First-principles data

| crystal | space group | system | method | remark | result |
|---|---|---|---|---|---|
| GeS2 (amorphous) | - | reaction S-S + H2O → S-OH + H-S of one molecule with one S-S bond, mean value for 3 representative bonds | r²SCAN+rVV10 | this method missed its lab check on reaction energies; a learned potential made the glass; many such bonds gave no path | E(product) − E(empty glass) − E(free molecule) 0.66 eV |
| ZrN (zirconium nitride) | Fm-3m | phosphorus hopping between interstitial positions, at the energy minimum P displaces one N atom and sits on its lattice site | PBEsol + harmonic transition-state theory on rescaled r²SCAN geometries and vibrations | not checked against measurements; the small cell strains the saddle, raising its energy; most of the impurity would be trapped at vacancies, so a measured diffusivity would be lower | log10 of the diffusion coefficient in m²/s at 100 °C -44.1; log10 of the diffusion coefficient in m²/s at 400 °C -27.3; log10 of the diffusion coefficient in m²/s at 800 °C -19.5; apparent activation energy of the diffusion coefficient at 400 °C 2.79 eV; log₁₀[D₀/(m² s⁻¹)] at 400 °C -6.4 |
| a-SiCN:H with 21 at.% H (modeled as Si46N32C26H28) | - | reaction Si-H + HCl → Si-Cl + H2 of one molecule with one Si-H bond, at one 1.49 Å bond picked for a low transition state and for a low product, with the attacked Si bonded to 1 H, 2 N and 1 C, and the leaving H to 1 Si, in the product | r²SCAN+rVV10 | the glass is a bond-switching model | distance of the molecule's chlorine atom from the attacked silicon atom 2.07 Å |
| α-alumina | - | complex of calcium replacing aluminum and zirconium replacing aluminum, charge-state-specific ground-state geometry | HSE06 | the supercell may bias an open shell's anisotropy; not checked against measurements | ΔE_f (q = +1, E_F = E_VBM) at a hydrostatic volume change ΔV/V_0 = -1.5% 567 meV; ΔE_f (q = +1, E_F = E_VBM) at a hydrostatic volume change ΔV/V_0 = +1.5% -554 meV; formation energy at -2% (001) biaxial strain relative to the unstrained crystal, charge state +1, Fermi level at the valence band maximum 1405 meV; formation energy at +2% (001) biaxial strain relative to the unstrained crystal, charge state +1, Fermi level at the valence band maximum -1132 meV; change in defect formation energy at -1% strain under uniaxial stress along [100] for charge state +1, most favorable orientation, Fermi level at the VBM 222 meV; change in defect formation energy at +1% strain under uniaxial stress along [100] for charge state +1, most favorable orientation, Fermi level at the VBM -233 meV |
| wurtzite CdS (P6₃mc) containing 1.2×10²¹ cm⁻³ of Br on the S site (6.25% substitution) | - | periodic doping, neutral charge state, lattice vectors held at pristine r2SCAN+rVV10 values, SOC off | TASK on r²SCAN geometries | not checked against measurements | ΔE_VBM (doped minus undoped, host cores aligned) -0.033 eV; remaining spectral weight at the top of the valence band 87 %; Br-projected weight of the valence-band edge 0.4 %; host-core-aligned shift of the conduction band minimum (CBM) with doping -0.173 eV; spectral weight retained by the conduction band edge 98 %; fraction of the conduction band edge state on bromine 1.6 % |
| gas-phase formation of SiHCl(NH2)2 and HCl from SiHCl2NH2 and NH3 by protonolysis | - | - | CCSD(T)//ωB97X-D3(BJ) | the same calculation in ωB97M-V missed its lab check on activation energies; the saddle lies below the separated products | singlet TS enthalpy relative to isolated reactants (T = 298 K) 22.1 kJ mol⁻¹ |
| HI adsorbed on Mo(321) precovered with 6.3 I per nm² | - | 1.11 nm² cell | r²SCAN+rVV10//rev-vdW-DF2 | the same calculation in rev-vdW-DF2 missed its lab check on clean surfaces; an adsorbed state may be short-lived | adsorption energy, with more negative values meaning stronger binding -0.60 eV; adsorption energy relative to that on the clean surface (positive = destabilized) 0.47 eV |
| a-Ga2O3 | - | Ga atom (with a share of the trapped electrons; neighbours O at 1.82, 1.88 and 1.93 Å; nearest metal Ga at 2.43 Å; 1.99 Å from the defect) at an O vacancy holding one H (charge -1; as H on metal; the missing O was bonded to 3 Ga; nearest metals Ga at 1.9 Å, Ga at 1.9 Å, Ga at 2.0 Å, Ga at 2.6 Å and Ga at 3.2 Å) | HSE06 on r²SCAN geometries | such values missed their lab check; a learned potential made the glass; metals trap two of the electrons | nuclear quadrupole coupling constant C_Q of ⁷¹Ga -27.8 MHz; quadrupole asymmetry parameter η 0.22 |
| sphalerite-type ZnS(110) with a 2:1 mix of molecular and dissociated (SH + H) H2S, totaling one molecule per surface Zn | - | band of the less bonded S-H stretch of hydrogen-bonded SH2 bonded to Zn (one mode per cell) at the reacting site before the step S-H* + SiMe3(NMe2) → S-SiMe3* + HNMe2, cell area 1.2 nm² | rev-vdW-DF2 | not checked against measurements | integrated IR absorption intensity per cell, polarised along the surface normal 0.3 km/mol |
| GaN (gallium nitride) | - | complex of scandium replacing gallium and a vacancy on the nitrogen sublattice, charge +2, spin 1/2, about Cs symmetry, nucleus: Sc with 3 N at 2.02 to 2.05 Å, part of the defect and with the most spin | r²SCAN on HSE06 geometries | not checked against measurements | nuclear quadrupole coupling constant of ⁴⁵Sc -34.0 MHz |
| chlorine transfer to the surface (SiCl4* → SiCl3* + Cl*) on Si-terminated Mo3Si(110) with an initial Si adatom density of 5.9 nm⁻² | - | surface cell area 1.35 nm² | harmonic transition-state theory on RPBE//rev-vdW-DF2 | the reactant is unbound in this method, so this means little | log₁₀ of the forward rate constant k_f (s⁻¹) at 200 °C -2.9; log₁₀ of the forward rate constant k_f (s⁻¹) at 300 °C -0.3; log₁₀ of the forward rate constant k_f (s⁻¹) at 400 °C 1.6 |
| bilayer of GaSe-type Ga2SSe (S-Ga-Ga-Se from the bottom) on ZrS2 in AbC AbbA stacking | - | stacking order: bottom → top, anions: uppercase, in-plane lattices: strained to match | HSE06-D3(BJ) on r²SCAN+rVV10 geometries | not checked against measurements | electrostatic potential step Δφ across the slab (vacuum above minus below) 217.3 mV |
| amorphous In-Zn-O with In:Zn = 1:1 | - | Zn atom (neighbours O at 1.92, 1.96 and 1.97 Å; H at 1.73 Å; nearest metal Zn at 2.86 Å; 1.73 Å from the defect) at interstitial H (charge -1; as H on metal; nearest metals Zn at 1.7 Å, In at 1.9 Å, Zn at 2.9 Å, Zn at 3.3 Å and Zn at 3.4 Å) | LAK on r²SCAN geometries | such values missed their lab check; a learned potential made the glass; usually not the lowest form at this charge; includes a lasting rearrangement of the glass | nuclear quadrupole coupling constant C_Q of ⁶⁷Zn 14.1 MHz; quadrupole asymmetry parameter η 0.84 |
| rutile GeO2 (P42/mnm) doped with Sb on 4.17% of the Ge sites (1.5×10²¹ cm⁻³) | - | periodic array of neutral dopants, at the undoped r2SCAN lattice, site symmetry mmm | r2SCAN | not checked against measurements | mean NN distance d_NN of Sb 1.964 Å; minimum nearest-neighbor bond length d_min of Sb 1.962 Å; longest first-neighbour distance around the antimony atom 1.967 Å; Sb displacement from the substitutional site 0.00 Å; average nearest-neighbor distance of the replaced atom in the undoped crystal 1.888 Å |
| Ru(0001) with no preadsorbed species | - | band of the antisymmetric C-H stretch of CH2 bonded to O and Ru (one mode per cell) at the reacting site after the step OMe* → H2C=O* + H* (earlier: OMe is adsorbed alone), cell area 1.0 nm² | r²SCAN+rVV10 | the product may have lower forms | ⟨d⟩ of the stretching bonds 1.097 Å; Cartesian IFC between the bonded atoms in the bond direction 28.8 eV/Å² |
| aqueous-phase hydrolysis of the Al-P linkage by H3O⁺ in the AlCl2(H2O)-PH2 cluster representing AlP | - | extra explicit H2O: 3, etchant: 1 mol/L, reaction type: hydrolysis | ωB97M-V/SMD//B3LYP-D4 | this method missed its lab check; the vibrations don't confirm a saddle; includes the metal's uptake of water; the metal may hold too few waters | ΔG‡(TS2) with respect to the separated reactants for Al–P bond scission at 25 °C -71.1 kJ mol⁻¹ |
| gas-phase protolysis Ru(Me-amd)2(CO)2 + CH3CH(CH3)OH → Ru(CH3CH(CH3)O)(Me-amd)(CO)2 + HMe-amd | - | HMe-amd: N,N'-dimethylacetamidine, Me-amd: N,N'-dimethylacetamidinate | PBE0-D3(BJ)//ωB97X-D3(BJ) (ωB97X-V for some structures) | the same calculation in ωB97M-V missed its lab check on transition metals' reaction enthalpies | reaction enthalpy ΔH_r (298 K) 108.3 kJ mol⁻¹ |
| V_N + 2H defect close to the Al2O3/GaN(0001) interface | - | 0.9 Å inside GaN from interface 2, Al2O3/GaN on the (000-1) N face | r2SCAN | one site in one model; not checked against measurements | passivation reaction energy relative to H2 molecules, with the Fermi level at GaN midgap (negative if exothermic) -0.18 eV |
| Cl-decorated Σ3 (111)[1-10] STGB of BCC W | - | interstitial solute, N/A = 5.75 nm⁻² | r2SCAN | - | nearest-neighbor Cl-W distance (shortest) 2.35 Å; Cl solute Bader net charge -0.97 e; GB expansion along the plane normal, referenced to the clean GB 0.51 Å |
| reaction Ni(CH2CHCH2)(Cp)* → Ni(CH2CHCH2)* + (Cp)* on Ni-terminated δ-Ni2Si(100) (axes b < a < c) precovered with 22.9 Ni per nm² | - | surface cell area 1.05 nm² | harmonic transition-state theory on optB88-vdW//rev-vdW-DF2 | the same calculation in rev-vdW-DF2 missed its lab check on clean surfaces' barriers; the program warned about an electronic state; may be too fast, as any rise to the separated fragments isn't counted | base-10 logarithm of the reactive sticking coefficient at 300 °C 0.0 |
| normal spinel magnesium aluminate | - | rhenium replacing aluminum | HSE06 | spin-orbit coupling matters here, and is left out; less sure for a partly filled d or f shell; the host's gap may be too narrow | ε(+2/+3) − E_v 0.81 eV; E_c − ε(+2/+3) 6.38 eV; ε(+1/+2) − E_v 1.69 eV; E_c − ε(+1/+2) 5.49 eV; ε(0/+1) − E_v 4.62 eV; E_c − ε(0/+1) 2.56 eV |
| alpha-quartz SiO2 | P3221 | Mg on Si's site next to Sn on Si's site, charge -1, spin 1/2, about C1 symmetry, nucleus: Mg with 4 O at 1.82 to 2.01 Å, part of the defect, 2.01 Å from the atom with the most spin | DD-PBE0 on HSE06 geometries | HSE06, which gave the structure, may spread the hole too far | C_Q(²⁵Mg) 22.9 MHz; ∫(ρ↑ − ρ↓) dV over the atom's Voronoi cell -0.009 electrons |
| substitutional C on the N site in an a-HfO2/a-SiO2 stack between TiN(001) electrodes with an excess of 1.7 O per nm² | - | in the electrode's outer plane at interface 1 (with the amorphous HfO2), at a site bonded to 5 Ti, 8.6×10¹³ per cm² | PBEsol | one site in one model; only its sign was checked against measurements | electron barrier shift (positive for an increase in effective work function) -0.01 eV |
| aqueous reaction HOCl + H16Si10 (SMILES [SiH2]1[SiH]2[SiH2][SiH]3[SiH2][SiH]1[SiH2][SiH]([SiH2]2)[SiH2]3) → HCl + H16OSi10 (SMILES O[SiH]1[SiH]2[SiH2][SiH]3[SiH2][SiH]([SiH2]2)[SiH2][SiH]1[SiH2]3) | - | 1 M undissociated species in pure water, implicit solvent only | ωB97M-V/C-PCM//B3LYP-D4 | checked against only a few measurements | ΔG of reaction (25 °C) -317.1 kJ mol⁻¹ |
| a single Sb adatom at a B step (with a triangular microfacet) of Au(111) | - | - | RPBE | the same calculation in r2SCAN+rVV10 missed its lab check on barriers | migration barrier on the upper terrace, by hopping 0.111 eV; E_d for hopping along the lower side of the step edge 0.332 eV; E_hop for descent over the step (from the upper edge) 0.640 eV; additional step-edge barrier for hopping down, taken as descent saddle energy minus terrace saddle energy 0.347 eV; E_ex for descent of the step (from the upper edge) 0.237 eV; additional step-edge barrier for exchange descent, taken as descent saddle energy minus terrace saddle energy -0.056 eV |
| bare Si(100), with buckled dimers (p(2×2)) | - | C atom (bonded to 2 H, N and C; C-N 1.49 Å, C-C 1.52 Å; one of 2 alike) of intact adsorbed Zr(NEtMe)4, coverage 0.42 per nm² | r²SCAN ΔSCF on r²SCAN+rVV10 geometries | not checked against measurements; partly dissociated, with a bond stretched by over 18% | ΔBE C 1s vs. C bonded to 2 H, N and C in Zr(NEtMe)4(g) 0.11 eV; initial-state part of the C 1s shift (relative to C bonded to 2 H, N and C in gaseous Zr(NEtMe)4) 1.73 eV; final-state (screening) part of the C 1s shift (relative to C bonded to 2 H, N and C in gaseous Zr(NEtMe)4) -1.62 eV |
| GeSe (amorphous) | - | reaction Ge-Se + CH3OH → Ge-OCH3 + H-Se of one molecule with one Ge-Se bond, at one Ge–Se bond taken as typical, 2.42 Å long and at 93° to the leaving atom's other bond, attacked Ge coordinated to 3 Se and 1 Ge, leaving Se to 2 Ge | PBE0-D3(BJ) on r²SCAN+rVV10 geometries | a learned potential made the glass; leaves out any barrier to the bond's final parting; a higher saddle may lie on the way | computed E_g(Γ) at the transition state 1.97 eV |
| gaseous Ni(SiHCl2)Cl | - | - | PW6B95-D3(BJ)//ωB97X-D3(BJ) | - | triplet energy relative to the singlet state 24.3 kJ mol⁻¹ |
| Au monomer at an A step (square microfacet) on Pt(111) | - | - | transition-state theory on RPBE with PBEsol's prefactor | the same calculation in r2SCAN+rVV10 missed its lab check on barriers; the prefactor is assumed, and may be tenfold off | interlayer mass-transport rate per path, exchange mechanism, downward, at 25 °C 22 s⁻¹; interlayer mass-transport rate per path, exchange mechanism, downward, at 100 °C 3200 s⁻¹; interlayer mass-transport rate per path, exchange mechanism, downward, at 250 °C 950000 s⁻¹; interlayer mass-transport rate per path, exchange mechanism, downward, at 400 °C 2.2e+07 s⁻¹ |
| gaseous MoCl3I | - | name: trichloroiodomolybdenum | G0W0@ωB97X-D3(BJ)//ωB97X-D3(BJ) | not checked against measurements | binding energy of occupied level 1, counted from the highest, with levels of like energy grouped 8.9 eV; binding energy of occupied level 2, counted from the highest, with levels of like energy grouped 10.3 eV; binding energy of occupied level 3, counted from the highest, with levels of like energy grouped 10.7 eV; binding energy of occupied level 4, counted from the highest, with levels of like energy grouped 11.9 eV; binding energy of occupied level 5, counted from the highest, with levels of like energy grouped 12.0 eV; binding energy of occupied level 6, counted from the highest, with levels of like energy grouped 12.5 eV |
| SiH2I2 adsorbed on the Si-terminated CoSi2(111) surface pre-covered by 6.3 I nm⁻² | - | surface cell area 1.12 nm² | r²SCAN+rVV10//rev-vdW-DF2 | the same calculation in rev-vdW-DF2 missed its lab check on clean surfaces; the layer has a lower arrangement that the search missed | adsorption energy, with more negative values meaning stronger binding -0.66 eV; adsorption energy relative to that on the clean surface (positive = destabilized) -0.13 eV |
| gaseous Se(NCO)2 | - | name: bis(isocyanato)selenium | binary-encounter-Bethe (BEB) theory on G0W0 levels//ωB97X-D3(BJ) | this method missed its lab check | maximum total ionisation cross section by electron impact 12.8 Å² |